DFT results

According to r2SCAN meta-GGA, Mn2BiSb (space group Pnma) has a shear modulus G of 29 GPa and a tensile modulus of 73 GPa.

At the r2SCAN meta-GGA level, SrLa5Ni2N6 (space group P4/mmm) shows a shear modulus G of 58 GPa and a tensile modulus of 150 GPa.

According to r²SCAN+U, Al2VO4 (space group Cmcm) has a shear modulus G of 105 GPa and a tensile modulus of 271 GPa.

At the r2SCAN meta-GGA level, Zr3Rh2In3 (space group P-62m) shows a shear modulus G of 60 GPa and a tensile modulus of 155 GPa.

According to r2SCAN meta-GGA, KFeO2 (space group Fdd2) has a shear modulus G of 24 GPa and a tensile modulus of 62 GPa.

According to r²SCAN+rVV10, Ag4Hg3Sn2Se9 (space group P1) has a shear modulus G of 10 GPa and a tensile modulus of 27 GPa.

At the r2SCAN meta-GGA level, Cr4Al (space group R-3m) shows a shear modulus G of 124 GPa and a tensile modulus of 273 GPa.

At the GGA-PBEsol level, Ni4Pd13Sn3 (space group P4/mmm) shows a shear modulus G of 64 GPa and a tensile modulus of 172 GPa.